Crystal & Symmetry & System & Functional & Remark & Result \\
\hline
ZnInGaO4 & R3m & W on In's site, ordered model, charge +3, no free-carrier scattering, 1e20 defects/cm³ & HSE06 (partly with r2SCAN force constants) + T-matrix and Boltzmann transport & the same calculation in r2SCAN missed its lab check on dopants that give free carriers; the defect's scattering is probably a little low; the change in the bonds probably reaches beyond the atoms calculated; the real, disordered material conducts heat much less well & mode-averaged phonon-defect scattering rate at 0.5 THz with only the interatomic force constants (IFCs) perturbed 0.14 ns⁻¹; mode-averaged phonon-defect scattering rate at 1 THz with only the interatomic force constants (IFCs) perturbed 2.1 ns⁻¹; mode-averaged phonon-defect scattering rate at 1.5 THz with only the interatomic force constants (IFCs) perturbed 65 ns⁻¹; mode-averaged phonon-defect scattering rate at 2 THz with only the interatomic force constants (IFCs) perturbed 140 ns⁻¹; mode-averaged phonon-defect scattering rate at 3 THz with only the interatomic force constants (IFCs) perturbed 96 ns⁻¹; mode-averaged phonon-defect scattering rate at 4 THz with only the interatomic force constants (IFCs) perturbed 140 ns⁻¹ \\
amorphous SiO2 with a free OH coverage of 1.4 per nm² & - & ligand transfer O* + SO2Cl2 → O-SO2Cl* + Cl*, which hands Cl to a top Si atom (originally bonded to 4 O), 1.45 nm² cell & r2SCAN+rVV10 & one patch of a glass that a learned potential made; the site is in a strained three-membered ring; the surface is metastable, as it has a lower form & r(Cl-Si) at the TS, bond formed 2.27 angstrom; r(S-O) at the TS, bond formed 2.09 angstrom; sulfur-chlorine distance in the transition-state geometry, for the bond that breaks 2.31 angstrom; ω_imag at the TS, lower bound on its absolute value 200 cm-1 \\
reactant complex of the gas-phase abstraction Rh(cod)Cp + H → Rh(cyclo[CH2CH2CHCHCH2CHCHCH])Cp + H2 & - & doublet; cod: 1,5-cyclooctadiene & ωB97M-V//ωB97X-D3(BJ) & not checked against measurements & relative enthalpy at 298 K (vs. separated reactants) 1.0 kJ/mol \\
clean Cu(111) surface & - & reaction Ru(EtCp)2 → Ru(EtCp)* + EtCp* (Ru(EtCp)2 = bis(ethylcyclopentadienyl)ruthenium) at a full inhibitor layer of aniline (bound by aniline → C6H6N* + ½ H2; 5.4 per nm²), 1.48 nm² cell, gas at 10 Pa & transition-state theory on rev-vdW-DF2//r2SCAN+rVV10 & not checked against measurements; a surface atom is drawn up, over an unknown barrier; from a constrained structure, not a true saddle; the final products' energy is unknown; with estimated vibrations & log10 of the net rate per site in s⁻¹ at 150 °C, ignoring competing reactions -38.0; log10 of the net rate per site in s⁻¹ at 250 °C, ignoring competing reactions -30.8; log10 of the net rate per site in s⁻¹ at 350 °C, ignoring competing reactions -25.9 \\
clean Pt(111) surface & - & reaction HfCp2Cl2 → Hf(C5H5)2Cl* + Cl* (HfCp2Cl2 = dichlorobis(cyclopentadienyl)hafnium), 1.07 nm² cell, gas at 10 Pa & transition-state theory on r2SCAN+rVV10 & this method missed its lab check on sticking probabilities; a lower, reacted state exists; its electronic state is in doubt; the product can fall back, so it assumes a further step that takes 1 s; the saddle covers only part of the step; the saddle may be that of another motion & log10 of the net rate per site in s⁻¹ at 150 °C, ignoring competing reactions -0.4; log10 of the net rate per site in s⁻¹ at 250 °C, ignoring competing reactions -0.2; log10 of the net rate per site in s⁻¹ at 350 °C, ignoring competing reactions -1.4; log10 of the net rate per site in s⁻¹ at 450 °C, ignoring competing reactions -3.1 \\
a-InGaZnO (In:Ga:Zn = 2:1:3) & - & O atom (bonded to 2 In, 1 Ga and 1 Zn; 3.12 Å from the defect) at interstitial H (charge +1; as a hydroxyl; nearest metals Ga at 2.4 Å, In at 2.6 Å, In at 2.7 Å, In at 2.8 Å and In at 3.1 Å) & DFT (r2SCAN) & such values missed their lab check; a learned potential made the glass & ¹⁷O quadrupolar coupling constant C_Q -3.01 MHz; asymmetry parameter η of the electric field gradient tensor 0.62 \\
wurtzite ZnO with Na on 4.17% of the cation sites and compensating vacancies on 2.08% of the O sites & - & stress-free, one quasi-random Zn46Na2O47 cell & r2SCAN+rVV10 & not checked against measurements & ε_⊥(0) relative to c at fixed strain 8.59; static k value along c at fixed strain 9.53 \\
NH3 attack on a Ti(OH)3-OTi(OH)3 cluster representing TiO2 with Ti–O bond rupture in aqueous medium & - & 3 further explicit waters, etchant at 1 mol/L, a path on which the metal first binds the new group & ωB97M-V/SMD//B3LYP-D4 & this method missed its lab check; the change with temperature is unreliable; the metal has fewer neighbors than in many solids, so may react far more easily than its film; the metal may hold too few waters; ωB97M-V's barriers on metals are below measured ones; forms with a further bridge, which can be much lower, were left out & Gibbs free energy barrier at 80 °C (largest rise from the reactants or any preceding minimum) 57.9 kJ/mol; log10 k (Eyring, per bond, k in s⁻¹, 80 °C, 1 M etchant) 4.3 \\